Simulation summary

With r2SCAN on r2SCAN+rVV10 geometries, we obtain for an m-HfO₂ (1̄11) slab in vacuum (P21/c, 3 cation layers) (44 Å² surface cell, 4 H₂O added to each of the top and bottom faces) (remark: the same calculation in r2SCAN+rVV10 missed its lab check) a surface energy (mean of both faces, relative to the crystal and free H2O at 0 K) of -0.42 J/m² and an energy change from the bare film (per H2O taken up, negative if favorable) of -1.148 eV.

Calculations on an unsupported (010) nanosheet comprising 6 cationic layers of antipolar Pbca-ZrO₂ (clean surfaces, biaxial strain ε = -1.5%, indices of the 10.1 × 5.3 × 5.1 Å bulk cell) with PBEsol on r2SCAN+rVV10 geometries (remark: not checked against measurements) yield a surface energy (mean of both faces, relative to the equally strained crystal) of 1.69 J/m², an energy relative to the bulk monoclinic (P21/c) phase without strain of 489.2 meV per cation, an energy of the equally strained crystal that it was cut from relative to the bulk monoclinic (P21/c) phase without strain of 52.9 meV per cation and a magnitude of the difference between its faces' vacuum levels of 0.00 eV.

With r2SCAN on r2SCAN+rVV10 geometries, we obtain for a freestanding (001)-oriented Hf₀.₅Zr₀.₅O₂ thin film 8 cation layers thick, cut from the ferroelectric orthorhombic Pca2_1 phase (polarization along c, alternating Hf and Zr planes, 1×2 supercell, 1 O²⁻ moved from the negative to the positive surface per 53 Å² cell) (remark: not checked against measurements) a surface energy (mean of both faces) of 1.97 J/m², an energy relative to the bulk monoclinic (P21/c) phase of 461.3 meV per cation, an energy of the crystal that it was cut from relative to the bulk monoclinic (P21/c) phase of 55.3 meV per cation and a vacuum level at the polarization's positive face minus that at its negative face of -0.42 eV.

Calculations on a free-standing (110) film of 4 cation layers cut from rutile (P42/mnm) GeO2 (2×1 cell, with 2 H2O taken up on each face per 36 Å² cell) with r2SCAN on r2SCAN+rVV10 geometries (remark: the same calculation in r2SCAN+rVV10 missed its lab check) yield a surface energy (mean of both faces, relative to the crystal and free H2O at 0 K) of -0.14 J/m² and an energy change from the bare film (per H2O taken up, negative if favorable) of -1.452 eV.

With r2SCAN+rVV10, we obtain for an unsupported (101) slab of rutile TiO₂ (space group P42/mnm) containing 6 cation layers (in-plane lattice: relaxed, reference area: as cut, surfaces: bare) (remark: not checked against measurements) a surface energy (mean of both faces) of 1.46 J/m² and a magnitude of the difference between its faces' vacuum levels of 0.00 eV.

With r2SCAN on r2SCAN+rVV10 geometries, we obtain for an unsupported monoclinic θ-Al₂O₃(001) film (C2/m, 6 cation layers) (indexed on a 11.8 × 2.9 × 5.6 Å cell, 2×1 cell, with 1 × (3 O replaced by 2 N) on each face per 34 Å² cell) (remark: not checked against measurements) a surface energy (mean of both faces, relative to the crystal and free NH3 and H2O at 0 K) of 4.68 J/m², an energy relative to the bulk α (corundum, R-3c) phase and free NH3 and H2O at 0 K of 886.9 meV per cation, an energy of the crystal that it was cut from relative to the bulk α (corundum, R-3c) phase of 54.6 meV per cation, an energy change from the bare film (per 3 O replaced by 2 N, taking up NH3 and giving off H2O, negative if favorable) of 4.645 eV and a magnitude of the difference between its faces' vacuum levels of 0.00 eV.

Calculations on the (5 1̄ 1) surface plane of cubic Ir [Fm3̄m, No. 225] (unreconstructed (100) vicinal) with LDA on rescaled PBEsol geometries (remark: not checked against measurements) yield a surface energy of 3.52 J/m².

Calculations on the (102) facet of orthorhombic platinum silicide (PtSi) [Pnma, No. 62] (outer planes as cut: Pt/Si/Pt/Si at depths of 0.0/0.6/0.7/1.0 Å, axes: 5.7 × 3.6 × 6.0 Å) with optB88-vdW//rev-vdW-DF2 (remark: not checked against measurements) yield a surface energy of 1.54 J/m².

Calculations on the (201) facet of orthorhombic titanium silicide (TiSi) [Pnma, No. 62] (outer planes as cut: Si/TiSi/Ti/Ti at depths of 0.0/0.6/1.2/1.3 Å, axes: 6.5 × 3.6 × 5.0 Å) with optB88-vdW//rev-vdW-DF2 (remark: not checked against measurements) yield a surface energy of 2.42 J/m².